Q: What does PBE give for the scandium aluminum nitride ScAlN2 in C2/m, #12 (biaxially strained by +1.6% in the (010) plane)?
A: The calculated minimum direct band gap is 1.229 eV.

Task: estimate the PBEsol result for Pb5SSe4 in R-3m, #166.
Answer: ΔHf -0.54 eV per atom

Q: What does TPSS give for the hafnium titanium vanadium nitride HfTi2V2N5 in R3m, #160?
A: The calculated energy gap is 0.00 eV.

Task: estimate the PBE result for the yttrium aluminum oxide YAl3O6 in C2/m, #12 (biaxially strained by -1.5% in the (001) plane).
Answer: strain energy 5.799 meV/atom and mean in-plane normal stress in the tension-positive convention -5.112 GPa

Q: What does PBE give for Zr3W3Al2C4 in P-3m1?
A: The lowest zone-centre optic mode frequency (negative when imaginary) is 51.78 cm⁻¹.

Task: estimate the MACE-MPA-0 (machine-learned potential) result for the gallium aluminum phosphide GaAlP2 in P-4m2, #115 (pressure: 1.5 GPa) (remark: without LO-TO splitting).
Answer: maximum zone-center phonon frequency (no LO-TO splitting) 426 cm⁻¹

Q: What does r²SCAN+D3(BJ) give for α-PbO in P4/nmm?
A: The average electron effective mass is 0.33 mₑ.

Task: estimate the PBEsol result for the scandium titanium carbide ScTiC2 in R-3m, #166 (-1% [0001] uniaxial strain).
Answer: DOS within ~0.2 eV of EF 0.435 states/eV per atom, average electron speed at the Fermi level 5.645 10⁵ m/s, strain energy 0.987 meV/atom and tension-positive uniaxial stress -2.559 GPa

Measurements on unstrained GaAs (phase not stated) find a band gap of 1.4 eV (n+ layer, rounded value).
Task: estimate the GW (G₀W₀@PBE) result for 2H-GaAs (+1.5% (0001) biaxial strain, out-of-plane dimension fixed).
Answer: calculated energy gap 0.98 eV

Q: What does Stillinger-Weber (force field) give for Cd3HgSTe3 in P3m1?
A: The Hill-averaged shear modulus GH is 21.27 GPa, the Hill Young's modulus EH is 55.37 GPa, the elastic constant C11 is 76.12 GPa, the elastic constant C12 is 33.06 GPa, the elastic constant C13 is 29.78 GPa and the elastic constant C33 is 81.34 GPa.

Q: What does WC give for the copper gallium nitride Cu3GaN in Pm-3m, #221 (pressure: 10 GPa)?
A: The DOS within ~0.2 eV of EF is 0.362 states/eV per atom.

Task: estimate the PET-OMat-S (machine-learned potential) result for the potassium yttrium sulfide KYS2 in R-3m, #166 (biaxially strained by -1.5% in the (0001) plane).
Answer: strain energy 3.794 meV/atom and mean in-plane normal stress in the tension-positive convention -1.573 GPa